Simulation summary

glassy (In2O3)0.329(ZnO)0.378(ZrO2)0.224(Ga2O3)0.07 by r²SCAN+rVV10 (remark: a learned potential made the glass) -> harmonic heat capacity (100 K) 0.187 J/(g K), harmonic heat capacity (150 K) 0.272 J/(g K), harmonic heat capacity (200 K) 0.336 J/(g K), harmonic heat capacity (250 K) 0.382 J/(g K), harmonic heat capacity (300 K) 0.414 J/(g K), harmonic heat capacity (400 K) 0.455 J/(g K)
amorphous Y2O3, Zn on Y's site, mean over sites by hybrid DFT (HSE06) (remark: this method missed its lab check; a learned potential made the glass) -> vertical level above valence band (charge 0 to -1) 2.50 eV, vertical level below conduction band (charge 0 to -1) 2.72 eV